bare (0001)-oriented ruthenium surface, C atom (in C10H9Ru; bonded to 2 C and Ru, and to 3 Ru of the surface) of the adsorbed product of the step RuCp2 → C10H9Ru* + H* (RuCp2 dissociates at a C-H bond of a ring), adsorbed at a surface density of 0.99 × 10¹⁴ per cm² by r²SCAN+rVV10 (remark: the product may have lower forms) => bond length C-C 1.50 Å, bond length C-Ru 2.16 Å, shortest bond length C-Ru (to the surface) 2.07 Å, longest bond length C-Ru (to the surface) 2.38 Å, height above the adsorbate-free surface's top heavy atom 1.7 Å
aqueous-phase Si–O bond scission in the SiO<sub>2</sub> cluster model Si(OSiH<sub>3</sub>)(OH)<sub>2</sub>-OSiH<sub>3</sub> by HF in the presence of HCl, 1 M pre-complexed etchant, +3 explicit H2O, associative route by ωB97M-V/C-PCM//B3LYP-D4 (remark: this method missed its lab check) => Gibbs energy barrier at 25 °C (largest rise from the reactants or any minimum reached first) 62.7 kJ/mol, log10 of the Eyring rate per bond in s⁻¹ (25 °C, 1 mol/L of preassociated etchant) 1.8
cyclic CH(SiH)CHCHCHCH adsorbed on the Si-terminated (10-11) surface of hexagonal MoSi<sub>2</sub> by optB88-vdW//rev-vdW-DF2 (remark: the same calculation in rev-vdW-DF2 missed its lab check) => formation energy (against SiH4(g), CH4(g) and H2(g)) 4.33 eV
TiN (space group Fm-3m), free-standing 1.06 nm thick (100) film, 5 atomic layers by RPBE on rescaled r²SCAN geometries => density of states at the Fermi level 0.451 states/(eV atom)
an isolated pair of neutral Sn and Te atoms, lowest electronic state found, spin-unrestricted by scalar-relativistic r²SCAN => expectation value of S² (2.4 Å apart) 0.00
MgO (halite structure), (111) film clamped to the lattice of VN, space group R-3m, pseudocubic axes a ≤ b ≤ c by PBEsol (remark: the same calculation in r2SCAN+rVV10 missed its lab check; r2SCAN+rVV10 missed a lab check of how strain shifts anatase's soft mode) => soft-mode frequency along a 439 cm-1, soft-mode frequency along b 439 cm-1, soft-mode frequency along c 439 cm-1, soft-mode share of the ionic permittivity along a 0.67, soft-mode share of the ionic permittivity along b 0.67, soft-mode share of the ionic permittivity along c 0.67
gas-phase reaction HfI4 + SiF(OSiH3)3 → HfFI3 + SiI(OSiH3)3, second reactant: a molecular model of a fluoride; surface modeled: silica by transition-state theory with Eckart tunneling on r²SCAN-D4//ωB97X-D3(BJ) (remark: not checked against measurements; another of the model's groups binds in the highest saddle, which may lie too low) => log10 of the rate constant in cm³ molecule⁻¹ s⁻¹ (100 °C, high-pressure limit) -26.1, log10 of the rate constant in cm³ molecule⁻¹ s⁻¹ (200 °C, high-pressure limit) -24.1, log10 of the rate constant in cm³ molecule⁻¹ s⁻¹ (300 °C, high-pressure limit) -22.7, log10 of the rate constant in cm³ molecule⁻¹ s⁻¹ (400 °C, high-pressure limit) -21.7
a free-standing (100) film of 5 cation layers cut from rock salt (Fm-3m) AlN, bare by HSE06 on r²SCAN+rVV10 geometries (remark: not checked against measurements; the k-mesh can miss a band edge) => ionisation energy (mean of both faces) 5.39 eV, electron affinity (mean of both faces) 1.03 eV, calculated band gap (counting any surface states) 4.4 eV